First-principles data

optB88-vdW//rev-vdW-DF2 gives the reaction RhCp(CO)2(g) + 2 Al(C2H5)3(g) → RhAl(s) + AlCp(g) + 6 C2H4(g) + 2 CO(g) + 3 H2(g) (remark: this method missed its lab check, putting depositions too far uphill) a ΔE_el for the reaction of 5.23 eV, a reaction Gibbs energy at 200 °C with all gaseous species at partial pressures of 1 bar of -1.31 eV, a reaction Gibbs energy at 300 °C with all gaseous species at partial pressures of 1 bar of -2.47 eV and a reaction Gibbs energy at 400 °C with all gaseous species at partial pressures of 1 bar of -3.61 eV.

RPBE predicts that interfacial Mn in the Cu(111)/SiO2(0001) coincidence interface (crystalline SiO2, α-quartz structure, O-terminated) (one solute atom per 0.66 nm², matched at 4:1 surface cells, rotated by 0°, SiO2 strained by 2.8% and 2.8%) (remark: not checked against measurements; an idealized interface, with no sites tried inside the SiO2) has a minimum segregation energy over all sites, relative to a substitutional site in bulk Cu (negative if bound) of -1.00 eV.

r²SCAN predicts that a Zn atom (bonded to 4 O; 3.76 Å from the defect) at an O vacancy (charge +2; the missing O was bonded to 2 In and 1 Ga; nearest metals In at 2.0 Å, In at 2.2 Å, Ga at 2.3 Å, In at 3.6 Å and Zn at 3.8 Å) in amorphous indium gallium zinc oxide with an atomic ratio of In:Ga:Zn = 10:1:1 (remark: such values missed their lab check; a learned potential made the glass; includes a lasting rearrangement of the glass) has a ⁶⁷Zn NMR quadrupolar coupling parameter C_Q of 26.6 MHz and a η (EFG) of 0.33.

scalar-relativistic LDA predicts that the N–Y pair (neutral atoms, isolated) (lowest electronic state found, head-on collision, by centre-of-mass energy) (remark: not checked against measurements) has a minimum internuclear distance at a collision energy of 1 eV of 1.318 angstrom, a minimum internuclear distance at a collision energy of 3 eV of 1.277 angstrom, a minimum internuclear distance at a collision energy of 10 eV of 1.175 angstrom, a minimum internuclear distance at a collision energy of 30 eV of 1.027 angstrom, a minimum internuclear distance at a collision energy of 100 eV of 0.826 angstrom and a minimum internuclear distance at a collision energy of 300 eV of 0.623 angstrom.

r2SCAN with semicore states predicts that an O atom (bonded to 2 In and 2 Ga at 1.94 to 2.28 Å) in amorphous InGaO_x (In/Ga = 1/1) (defect-free, quenched sample 3) (remark: such values missed their lab check; a learned potential made the glass; the sign means little, as η is near 1) has a ¹⁷O quadrupole coupling constant (C_Q) of -1.07 MHz.

transition-state theory on optB88-vdW//r2SCAN+rVV10 predicts that the reaction O-[C5H13O2Si]* + Hf(MeCp)2Me(OMe) → O-Hf(MeCp)2(OMe)* + [C5H13O2Si]Me* (Hf(MeCp)2Me(OMe) = methoxo(methyl)bis(methylcyclopentadienyl)hafnium) at a full inhibitor layer of trimethoxy(propyl)silane (bound by Si(nPr)(OMe)3 + H* → SiC5H13O2* + CH4O; 2.5 per nm²), less one molecule per cell, on amorphous HfO2 with 6.7 OH/nm² (1.19 nm² cell, gas at 10 Pa) (remark: not checked against measurements; a spectator ligand has slipped on or left its metal; an unconfirmed saddle; one patch of a glass that a learned potential made; the product can fall back, so it assumes a further step that takes 1 s; with estimated vibrations) has a log10 of the net turnover frequency in s⁻¹ at 150 °C, neglecting competing reactions of -15.6, a log10 of the net turnover frequency in s⁻¹ at 250 °C, neglecting competing reactions of -15.2 and a log10 of the net turnover frequency in s⁻¹ at 350 °C, neglecting competing reactions of -15.6.

ωB97M-V//ωB97X-D3(BJ) predicts that ReO3H⁺(g) dissociating from its rearranged geometry to ReO3(g) and H⁺(g) (remark: not checked against measurements) has a fragmentation energy at 0 K of 7.13 eV.

ωB97X-D3(BJ) predicts that gaseous MoF2Cl⁺ (triplet, cation of: chlorodifluoromolybdenum) has a mode 1 harmonic frequency (6 modes sorted low to high) of 66 cm⁻¹, a mode 2 harmonic frequency (6 modes sorted low to high) of 120 cm⁻¹, a mode 3 harmonic frequency (6 modes sorted low to high) of 197 cm⁻¹, a mode 4 harmonic frequency (6 modes sorted low to high) of 512 cm⁻¹, a mode 5 harmonic frequency (6 modes sorted low to high) of 790 cm⁻¹ and a mode 6 harmonic frequency (6 modes sorted low to high) of 809 cm⁻¹.

r2SCAN+rVV10 gives a shorted capacitor of polar (Pca21) Hf0.5Zr0.5O2 (001) between Mo(110) electrodes (8 cation planes thick, ordered alloy, bcc Mo strained to fit the film, abrupt single-domain model, polarization counted from cubic fluorite, with 1/6 O added for each outermost cation at its top interface, polarized toward the top interface) (remark: not checked against measurements) a ΔΦ_Bn (top interface, vs. stoichiometric interface) of 0.13 eV.

harmonic transition-state theory on r2SCAN+rVV10//rev-vdW-DF2 gives the reaction Ni(tmeda)* → Ni(CH3N(CH3)CH2CHN(CH3)CH3)* + H* on Si-terminated NiSi2(111) (tmeda: tetramethylethylenediamine) (remark: the same calculation in rev-vdW-DF2 missed its lab check on barriers) a lg(k_fwd/s⁻¹) at 200 °C of 1.2, a lg(k_fwd/s⁻¹) at 300 °C of 3.5, a lg(k_fwd/s⁻¹) at 400 °C of 5.2 and a log10 of the reverse rate constant in s⁻¹ at 300 °C, per site at unit coverages of 3.6.

HSE predicts that the complex formed by interstitial oxygen and a carbon-on-aluminum substitution in alpha-Al2O3 (R-3c) (charge +2, spin 1/2, about C1 symmetry, nucleus: Al with 6 O at 1.82 to 2.00 Å, 1.92 Å from the atom with the most spin) has a spin density integrated over the atom's Voronoi cell of -0.006 electrons, a spin-up minus spin-down s occupation in the atom's PAW sphere of -0.002 electrons, a p-orbital spin population in the atom's PAW sphere of -0.004 electrons and an integrated d spin density inside the atomic PAW sphere of -0.001 electrons.

optB88-vdW//r2SCAN+rVV10 predicts that an inhibitor layer of (dimethylamino)trimethylsilane (bound by SiMe3(NMe2) + H* → SiC3H9* + C2H7N) on 2×1-reconstructed Ge(100) with both atoms of each dimer terminated by one H apiece (1.28 nm² cell) (remark: r2SCAN+rVV10 missed its lab check on layers' densities and losses; the full layer is unfavourable at 200 °C and 100 Pa; this layer may not form) has a reaction energy per added molecule from 2.3 to 3.1 per nm² of 0.26 eV and a reaction energy per added molecule from 3.1 to 3.9 per nm² of 2.39 eV.

r²SCAN predicts that an O atom (of a hydroxyl; neighbours Ga at 1.87 Å (which has 4 O), In at 2.17 Å (6 O); H at 1.016 Å; 1.02 Å from the defect) at interstitial H (charge +1; as a hydroxyl; nearest metals Ga at 2.3 Å, In at 2.5 Å, Ga at 2.7 Å, Ga at 2.8 Å and In at 3.1 Å) in amorphous InGaO_x (In/Ga = 1/2) (remark: not checked against measurements; a learned potential made the glass; without the cell's charged background, about 0.2 eV higher per unit of positive charge; with the core hole its sign may differ) has an O 1s BE shift (initial state only) vs. mean O BE of the defect-free film of 0.67 eV and a ΔE_B(O 1s, initial state) with respect to the same site in the defect-free cell of 1.06 eV.

RPBE//r2SCAN+rVV10 predicts that the reaction La* + MoF6(g) → [1 Mo in La's place, with 3 F adsorbed]* + LaF3(g) at a top La atom (originally bonded to 6 O) on bare hexagonal La2O3(0001) (1.20 nm² cell) (remark: not checked against measurements) has a conversion reaction energy of -4.53 eV.

r2SCAN with HSE06 band edges predicts that interstitial molybdenum in bixbyite In2O3 (Ia-3) (remark: a lower state may be missing; an unsure finite-size correction) has a zero-phonon line energy E_ZPL for capture of a hole by the defect with charge +3 of 1.43 eV, a Franck–Condon relaxation energy on hole trapping by the +3 charge state of 0.90 eV, a mean phonon energy of the q → q + 1 hole-capture transition with q = +3 of 57 meV, a Huang–Rhys factor S (lower bound, hole capture, q = +3) of 15.7 and a classical barrier height E_b for nonradiative h⁺ capture at q = +3 of 0.08 eV.

r2SCAN + defect scattering theory predicts that substitutional ruthenium in Al (Fm-3m) has a specific residual resistivity (dilute limit) of 5.93 μΩ cm per at.%.

rev-vdW-DF2 gives Ni(dmap)2 adsorbed on Ni/Si-terminated NiSi(111) precovered with 2.6 Si per nm² (1.54 nm² cell, dmap: 1-dimethylamino-2-propoxide) a sum of net atomic Bader charges over the adsorbate of -0.10 e, a ΔWF on adsorption of -1.43 eV and a highest harmonic vibrational frequency of the adsorbate of 3073 cm⁻¹.

HSE06 on r2SCAN geometries predicts that an O atom (bonded to 2 In and 1 Zn; 3.42 Å from the defect) at an O vacancy (charge 0; the missing O was bonded to 3 In and 1 Zn; nearest metals In at 2.0 Å, In at 2.4 Å, Zn at 2.6 Å, In at 2.8 Å and Zn at 3.4 Å) in amorphous InZnO_x (In/Zn = 1/1) (remark: such values missed their lab check; a learned potential made the glass) has a ¹⁷O quadrupole coupling constant (C_Q) of 5.51 MHz.

scalar-relativistic PBE0 gives the Cr–Te pair (neutral atoms, isolated) (lowest electronic state found, head-on collision, by centre-of-mass energy) (remark: not checked against measurements) a minimum internuclear distance at a collision energy of 1 eV of 1.932 angstrom, a minimum internuclear distance at a collision energy of 3 eV of 1.838 angstrom, a minimum internuclear distance at a collision energy of 10 eV of 1.652 angstrom, a minimum internuclear distance at a collision energy of 30 eV of 1.412 angstrom, a minimum internuclear distance at a collision energy of 100 eV of 1.127 angstrom and a minimum internuclear distance at a collision energy of 300 eV of 0.864 angstrom.

rev-vdW-DF2 predicts that the sublimation Mg2(dmamp)2(acac)2(s) → Mg2(dmamp)2(acac)2(g) (molecular crystal, space group P-1, 1 formula unit per primitive cell) (remark: this method missed its lab check on differences between like compounds) has a zero-point energy change on sublimation of -5.7 kJ/mol.

r2SCAN+rVV10 gives the reaction O-SiH2(NHtBu)* + H2O → O-SiH2(OH)* + tBuNH2 (co-reactant's ligand exchange; following O-H* + SiH2(NHtBu)2 → O-SiH2(NHtBu)* + tBuNH2; the grafted Si is bonded to one O of the surface) on α-cristobalite SiO2(101) terminated by 4.9 non-geminal single silanol groups per nm² (1.63 nm² cell) (remark: the saddle covers only part of the step) a zero-point vibrational contribution to the activation energy out of the adsorbed precursor state of 0.00 eV and a zero-point energy correction to the transition-state energy relative to the separated reactants of 0.10 eV.

transition-state theory on RPBE//r2SCAN+rVV10 predicts that the reaction SiHCl* → SiCl* + H* (decomposition of an adsorbed fragment; the group's H moves to a surface Si atom that is two bonds from its site) bridging the two atoms of one dimer (Si and Si) on (001)-(2×1) surface of Si, clean away from the reaction site (2.36 nm² cell) (remark: r2SCAN+rVV10 missed its lab check on barriers; the path was followed in a higher electronic state) has a log10 k (k in s⁻¹) at 400 °C of 7.0, a log10 k (k in s⁻¹) at 600 °C of 8.4, a log10 k (k in s⁻¹) at 800 °C of 9.4 and a log10 k (k in s⁻¹) at 1000 °C of 10.0.

r2SCAN + Landauer transport predicts that the asymmetric (-5 5 -6)/(2 1 -1) grain boundary with 82° misorientation in θ-CuAl2 (remark: this method missed its lab check on pure metals' clean boundaries) has a resistance–area product (RA) of 0.694 fΩ m², a ⟨R⟩ for electrons impinging from the (-5 5 -6) grain of 41.1 %, a ⟨R⟩ for electrons impinging from the (2 1 -1) grain of 39.1 % and a conductance per area from the Landauer formula of 0.5786 ×10¹⁵ S/m².

LC-ωPBE-D3(BJ)/SMD//B3LYP-D4 with no outer waters and a literature proton hydration energy gives the aqueous equilibrium C2H7O7P2⁻ ⇌ C2H6O7P2²⁻ + H⁺ (ligand, in any protonation state: 1-hydroxyethane-1,1-diphosphonate) (remark: the same calculation in ωB97M-V/SMD missed its lab check; the method's mean absolute error on like measurements is 3.8 log units) a pKa value at 25 °C of 7.7.

ωB97M-V/C-PCM//B3LYP-D4 gives the aqueous cleavage of the Si-O bond of Si(CH3)2(CH2OC(O)(C(CH3)(=CH2)))-OCH2CH3 by acid hydrolysis with H3O⁺ (3 further explicit waters, etchant at 1 mol/L, associative path) (remark: this method missed its lab check; the change with temperature is unreliable) a log10 k (Eyring, per bond, k in s⁻¹, 80 °C, 1 M etchant) of 1.4 and a log10 k (Eyring, per bond, k in s⁻¹, 160 °C, 1 M etchant) of 1.7.

B2GP-PLYP-D3(BJ)//ωB97X-D3(BJ) predicts that gaseous MoF3 (name: molybdenum trifluoride) (remark: not checked against measurements) has a vertical ionisation energy (VIE) of 9.86 eV, a first adiabatic ionization energy of 9.49 eV and a vertical EA of 1.03 eV.

RPBE + dilute-defect thermodynamics gives antisite ruthenium on the silicon sublattice in Ru2Si (Pnma) (remark: not checked against measurements) an E_f^eff (300 °C, stoichiometric) of 1.00 eV, an effective formation energy at 300 °C with 0.2 at.% excess Ru of 0.00 eV and an effective formation energy at 300 °C with 0.2 at.% excess Si of 2.01 eV.

HSE06-D3(BJ)//r2SCAN+rVV10 predicts that the reaction Br* + H* → HBr(g) (recombinative desorption) at two neighbouring top atoms (Si-Br and Ge-H) on otherwise H-passivated Si(111) surface (1.15 nm² cell) (remark: not checked against measurements; a state with two lone dangling bonds may have a lower, spin-polarized form) has a reaction energy ΔE_r to the isolated products of 3.06 eV, a reaction energy with products still adsorbed of 2.64 eV and a product desorption energy of 0.42 eV.

a collision-limit estimate on r2SCAN-D4//PBE0-D3(BJ) predicts that the gas-phase reaction [CoI2]2 → 2 CoI2 (remark: not checked against measurements; a ground state's spin is unsure; spin-orbit coupling is treated only roughly) has a log10 of the upper limit to the high-pressure-limit rate constant (s⁻¹) at 200 °C of 2.2, a log10 of the upper limit to the high-pressure-limit rate constant (s⁻¹) at 300 °C of 5.0 and a log10 of the upper limit to the high-pressure-limit rate constant (s⁻¹) at 400 °C of 6.9.

GGA-PBEsol predicts that rutile-type TiO2 ((101) film strained 50% of the way to the lattice of SnO2, space group P1, the ideal rutile cell's axes, single domain at 0 K and fixed strain) (remark: the same calculation in r2SCAN+rVV10 missed its lab check; seems to include a switch that may be irreversible; undoped rutile TiO2 comes out much too soft) has a large-signal ε_r (E ⊥ film plane, ±1 MV/cm) of 422, an induced polarization along the film normal at E = 1 MV/cm (stiffer bias polarity) of 37.16 μC cm⁻² and a stored energy density at an out-of-plane field of 1 MV/cm in the stiffer direction of 14.13 J/cm³.

r²SCAN gives an O atom (bonded to 2 In and 1 Ga at 1.84 to 2.16 Å) in amorphous InGaZnO4 with a low mass density of 4.75 g cm⁻³ (defect-free, quenched sample 8) (remark: such values missed their lab check; a learned potential made the glass) a ¹⁷O quadrupole coupling constant (C_Q) of 3.63 MHz and a η (EFG) of 0.09.

ωB97M-V//ωB97X-D3(BJ) predicts that the gas-phase dissociation Ti(OtBu)2⁺ → Ti(OtBu)⁺ (rearranged) + OtBu (remark: not checked against measurements) has a fragmentation energy at 0 K of 4.92 eV.